First-principles data

We ran GGA-PBEsol on the (010) face of BaTeI (space group Immm, No. 71) (film thickness 13.0 Å) and found that its E_vac − E_CBM is 3.55 eV.
We ran HSE on the (11-20) face of ordered InP0.75As0.25 (space group R3m, No. 160) (film thickness 6.3 Å) and found that its E_vac − E_CBM is 4.34 eV.
When a nanosheet of MgBrAt (space group C2/m, No. 12) (2L) is calculated with optPBE-vdW, the E_vac − E_CBM is 3.10 eV.
We ran HSE on the (110) face of HgCu2GeS2Se2 (space group Fmm2, No. 42) (film thickness 14.0 Å) and found that its E_vac − E_CBM is 4.84 eV.
We ran TASK on the (101) face of ZnAcAsO (space group P4/nmm, No. 129) (film thickness 7.6 Å) and found that its E_vac − E_CBM is 2.10 eV.
When the (010) face of ZnBe2Se3 (space group Cc, No. 9) (film thickness 11.3 Å) is calculated with HSEsol, the E_vac − E_CBM is 3.02 eV.
When a nanosheet of ordered GaTe0.5S0.5 (space group P-3m1, No. 164) (2L) is calculated with TM, the E_vac − E_CBM is 4.36 eV.
When a nanosheet of Sn2ZrS6 (space group P-31m, No. 162) (2L) is calculated with LDA, the E_vac − E_CBM is 6.21 eV.
We ran r²SCAN+D3(BJ)-ATM on the (110) surface of HfGeO4 (space group I41/amd) (11.8 Å film) and found that its E_vac − E_CBM is 3.93 eV.
When the (110) face of TlBeCl3 (space group C2/m, No. 12) (film thickness 20.4 Å) is calculated with r²SCAN, the E_vac − E_CBM is 2.56 eV.
We ran HISS on the (11-20) surface of In2Ga2P3As (space group P3m1) (6.0 Å film) and found that its E_vac − E_CBM is 4.19 eV.
When the (0001) face of CdO (space group P63/mmc, No. 194) (film thickness 9.5 Å) is calculated with HSE, the E_vac − E_CBM is 4.31 eV.
We ran LDA on the (001) face of SrHN (space group Cmcm, No. 63) (film thickness 10.8 Å) and found that its E_vac − E_CBM is 1.79 eV.
We ran TM on the (100) face of PtK2H4 (space group P42/mnm, No. 136) (film thickness 8.3 Å) and found that its E_vac − E_CBM is 1.78 eV.
When the (11-20) face of hexagonal perovskite CoRbCl3 (film thickness 13.8 Å) is calculated with r²SCAN+rVV10 (remark: doubtful: the run may have ended in a false, metastable or unconverged electronic or spin state), the E_vac − E_CBM is 4.78 eV.
We ran HISS on the (001) face of Ge2Si5 (space group C2/m, No. 12) (17.6 Å thick hydrogen-passivated film) and found that its E_vac − E_CBM is 3.40 eV.
We ran optB88-vdW on the (010) surface of Ba2CaF6 (space group Immm) (8.9 Å film) and found that its E_vac − E_CBM is 4.17 eV.
When the (100) face of Pb4MgS4Se (space group Imm2, No. 44) (film thickness 8.1 Å) is calculated with revTPSS, the E_vac − E_CBM is 3.03 eV.
When a slab model of the (001) surface of NaSbS2 (~11 Å thick, outermost Na replaced by Li) is calculated with BEEF-vdW, the E_vac − E_CBM is 4.59 eV.
We ran r²SCAN+D3(BJ) on a nanosheet of SnTeS4 (space group C2/m, No. 12) (5L) (remark: doubtful: the cell may not be fully relaxed) and found that its E_vac − E_CBM is 5.19 eV.
We ran LDA on a slab model of the (100) surface of CdK2SiTe4 (with a thickness of about 13 Å, orientation given in the ordered crystal's own axes) and found that its E_vac − E_CBM is 4.07 eV.
When the (100) surface of Al2S3 (space group C2/m) (22.3 Å film) is calculated with TM, the E_vac − E_CBM is 4.40 eV.
When the (010) face of CdLiCsO2 (space group P-1, No. 2) (film thickness 16.9 Å) is calculated with SCAN+rVV10, the E_vac − E_CBM is 2.13 eV.
We ran GGA-PBEsol on the (010) face of Te (space group P212121, No. 19) (film thickness 8.5 Å) and found that its E_vac − E_CBM is 4.30 eV. Experimentally, Te (P3121) has an electron affinity of 4.6 eV.